crystal & symmetry & case & method & remark & enthalpy of formation [eV/atom] & observed \\
\hline
Ga$_8$N$_3$P$_3$Sb$_2$ & Cm, #8 & - & MACE-MPA-0 (machine-learned potential) & - & -0.13 & - \\
In$_3$Ga$_3$P$_2$Sb$_4$ & C222, #21 & - & PBEsol & - & -0.10 & - \\
CsAcS$_2$ & R3m, #160 & - & HSE06 & - & -2.05 & - \\
VGe & P2$_1$3, #198 & - & PET-OMat-S (machine-learned potential) & - & -0.24 & - \\
SrMgGa4 & P-6m2 & - & r2SCAN+D3(BJ) & - & -0.39 & - \\
Mg$_2$Y$_2$Ag$_3$Au & I4mm, #107 & - & PBEsol & - & -0.39 & - \\
InAl$_3$Ga$_2$Te$_3$Se$_3$ & Cm, #8 & - & r2SCAN+D3(BJ) & - & -0.56 & - \\
CaSn$_4$O$_9$ & C2, #5 & - & LAK & doubtful: it includes the strain energy of another functional's geometry & -2.00 & - \\
NbI$_5$ & P2$_1$/c, #14 & - & HSE06+D3(BJ) & - & -0.84 & NbI5 (phase not stated): formation enthalpy -268.6 kJ/mol (298 K) \\
Mg$_2$CoSn & P6$_3$/mmc, #194 & - & r2SCAN & - & -0.04 & - \\
K$_2$SCl$_6$ & Fm$\bar{3}$m, #225 & - & MS0 & - & -1.02 & - \\
1T-TiS$_2$ & P$\bar{3}$m1, #164 & - & LDA & doubtful: it includes the strain energy of another functional's geometry & -1.46 & formation enthalpy -1.385 eV/atom (298.15 K) \\
In$_6$N$_3$PAs$_2$ & P31m, #157 & - & HSE06 & doubtful: it includes the strain energy of another functional's geometry & 0.09 & - \\
KPbF2Br & Cmcm & - & PET-MAD-S 1.6 (machine-learned potential) & - & -2.41 & - \\
Ca$_2$Ni$_2$Zn & Immm, #71 & - & PBEsol & - & -0.22 & - \\
Ti$_2$Pt$_3$Zn$_2$ & R$\bar{3}$m, #166 & - & r2SCAN & - & -0.77 & - \\
Ta$_7$Mo & Cmmm, #65 & - & PET-MAD-S 1.6 (machine-learned potential) & - & -0.06 & - \\
GeSb$_2$Se$_4$ & R3m, #160 & - & r2SCAN+rVV10 & - & -0.23 & - \\
Rh$_2$In$_2$Sn & P4/mbm, #127 & - & HSE06 & doubtful: it includes the strain energy of another functional's geometry & -0.50 & - \\
ZrNi$_2$Si$_2$ & I4/mmm, #139 & - & LDA & doubtful: it includes the strain energy of another functional's geometry & -0.91 & - \\
CsNaHgTe$_2$ & I$\bar{4}$m2, #119 & - & SevenNet-l3i5 (machine-learned potential) & - & -0.74 & - \\
Hf3Zr3TiN7 & I4mm & - & HSE06 & - & -1.78 & - \\
NaCuBrI & P3m1 & - & HSE06 & - & -1.03 & - \\
NbCo & Pnma & - & r2SCAN & - & -0.07 & - \\
ZnSnO$_3$ & R3m, #160 & - & rev-vdW-DF2 & - & -1.55 & - \\
Hf$_2$PdSi$_2$ & C2/m, #12 & - & rev-vdW-DF2 & doubtful: it includes the strain energy of another functional's geometry & -0.89 & - \\
Ca2Pt2Ge & Fdd2 & - & MACE-MPA-0 (machine-learned potential) & - & -0.95 & - \\
Au$_3$AgSn$_3$ & R$\bar{3}$, #148 & - & r2SCAN+SOC & doubtful: it includes the strain energy of another functional's geometry & -0.06 & - \\
BaPb$_4$Te$_5$ & Immm, #71 & - & PET-OMat-S (machine-learned potential) & - & -0.67 & - \\
ordered RbTe₀.₅Se₀.₅S₂ & P1, No. 1 & - & PBEsol & - & -0.53 & - \\
Mn$_2$Pd$_3$Au$_6$ & C2/m, #12 & - & r2SCAN-L & doubtful: it includes the strain energy of another functional's geometry & -0.18 & - \\
Hf3Zr2Se10 & C2/m & sheet, 1 layer & rev-vdW-DF2 & doubtful: it includes the strain energy of another functional's geometry & -1.30 & - \\